Pb2ZrTiO6 (P4mm) by MACE-MPA-0 (machine-learned potential) -> atomic volume 15 Å3/atom
AgCd2FeTe4 (Cm), +2% biaxial strain in the (001) plane by SevenNet-l3i5 (machine-learned potential) -> atomic volume 34 Å3/atom